Calculated properties

When a defect pair of Nb at the Zr position and Cl at the O position in monoclinic zirconium(IV) oxide (P2$_{1}$/c) (charge 0, spin 1, on the O site with 3 Zr at a mean 2.09 Å, about C1 symmetry, nucleus: Zr with 6 O at 2.04 to 2.26 Å and 1 Cl at 2.62 Å, 3.6 Å from the atom with the most spin) is calculated with PBEsol on HSE06 geometries (remark: hardly checked against measurements for such a metal; the isotropic part is numerically unsure by about 3 MHz; the isotropic part lacks core polarization), the isotropic ⁹¹Zr HFCC is -5.26 MHz.